DFT results

Within OFR2, a substitutional vanadium impurity at the Mo site in MoNi5 (No. 189) (1 in 6) is found to have an electronic density of states near the Fermi level (within about 0.4 eV) of 1.149 states/eV per atom.